Calculated properties

MnFe₄ (space group Fmmm), (013) slab
functional: r2SCAN
work function φ: 3.83 eV

SrPd₄Si (space group Pnma), (015) slab
functional: r2SCAN
work function φ: 3.80 eV

In₄GeS₃ (space group I4/mmm), (100) slab
functional: r2SCAN
work function φ: 4.21 eV

NdAu3In3 (space group Pmmn), (001) surface
functional: r2SCAN
work function φ: 4.41 eV

Sc₆Ni₂In (space group Immm), (101) slab, spin polarisation off
functional: r2SCAN
work function φ: 3.84 eV

La₂SnSe (space group I4₁/amd), (105) slab
functional: r²SCAN+rVV10
work function φ: 3.26 eV

Sc₂Au (space group Pnma), (013) slab
functional: r2SCAN
work function φ: 3.62 eV

B2 YAl, (110) slab
functional: r2SCAN
work function φ: 3.38 eV

Sm₃Mg₂Al (space group P4/mmm), (110) slab
functional: r2SCAN
work function φ: 3.49 eV

Mg₃In (space group P6₃/mmc), (30-31) slab
functional: LDA
work function φ: 3.96 eV

CsCrN₂ (space group Fd-3m), (110) slab
functional: r2SCAN
work function φ: 1.57 eV

TiAl₂ (space group Cmmm), (010) slab
functional: r2SCAN
work function φ: 4.32 eV

Hf₆InN (space group R-3), (21-31) slab
functional: r2SCAN
work function φ: 4.31 eV

TaMn2B4 (space group Immm), (015) surface
functional: r2SCAN
work function φ: 4.48 eV

Hf₃CuSi₃ (space group C2/m), (113) slab
functional: r2SCAN
work function φ: 4.38 eV

Sc₂OsAu (space group Fm-3m), (111) slab
functional: r2SCAN
work function φ: 3.62 eV